DFT results

formula & symmetry & theory & result \\
\hline
Ge1 O1 S1 Y3 & P2$_1$/m, monoclinic & r2SCAN & Y–O nearest-neighbor distance 2.23 Å; Y–S nearest-neighbor distance 2.78 Å; Y–Ge nearest-neighbor distance 2.84 Å \\
Au2 In1 Sb1 & Pm, monoclinic & r2SCAN & real permittivity ε′ at 633 nm -25; imaginary part of the dielectric function at 633 nm 21 \\
H1 Mn1 Ni1 O3 & Cmc2$_1$, orthorhombic & r2SCAN+U shifted to the HSE06 gap & long-wavelength limit of the optical refractive index n$_∞$ 2.04; high-frequency dielectric constant 4.16; refractive index at a wavelength of 589 nm 2.10; double refraction at long wavelengths 0.226; refractive-index anisotropy at 589 nm 0.259; constringence 24 \\
Ga4 Mn2 Ti1 & I4/mmm, tetragonal & r2SCAN & resistivity–mean free path product along the worst axis 17.5 ×10⁻¹⁶ Ω m²; spin polarization P of the electric current 39 % \\
Ce1 Cs1 Li1 Te3 & P2$_1$/m, monoclinic & r2SCAN+rVV10 & VB1–VB2 splitting 0.02 eV \\
Pb1 Rb2 Se4 Sn2 & C2/m, monoclinic & r2SCAN+rVV10 shifted to the HSE06 gap & index of refraction at 589 nm for light polarized 16° from the c-axis 2.85; index of refraction along b at a wavelength of 589 nm 3.67; index of refraction at 13° to the a-axis for a wavelength of 589 nm 2.95 \\
Ga3 In1 Se4 & P6$_3$mc, hexagonal & r2SCAN+rVV10 & ab-plane effective electron mass 0.14 mₑ; effective mass of electrons along the crystallographic c axis 0.15 mₑ \\
O6 Sc1 Sn1 Ta1 & P4$_2$nm, tetragonal & r2SCAN & m$_e$* 1.00 mₑ \\
B8 Cs1 F2 K1 O12 & P321, trigonal & r2SCAN & average Bader volume per Cs atom 37.6 Å^3; average Bader volume per K atom 19.3 Å^3; average Bader volume per B atom 1.4 Å^3; average Bader volume per O atom 15.5 Å^3; average Bader volume per F atom 17.3 Å^3 \\
Ba1 S16 V12 & Cm, monoclinic & r2SCAN & principal EFG component V$_{zz}$ at the Ba site 12.7 ×10²¹ V/m²; electric field gradient asymmetry η at the barium nucleus 0.07; Ba NQCC (absolute value) 72.2 MHz; position of the highest-frequency peak in the barium NQR spectrum 36.1 MHz \\
La2 Pa2 Se7 & Imm2, orthorhombic & r2SCAN+rVV10 & absolute value of the spin moment μ$_S$ at the Pa site (SOC included) 0.72 μB; net spin moment with SOC 1.79 μB per formula unit \\
Al4 Ca2 Ir1 Pd1 & Amm2, orthorhombic & r2SCAN & average volume per atom 20.0 A^3/atom \\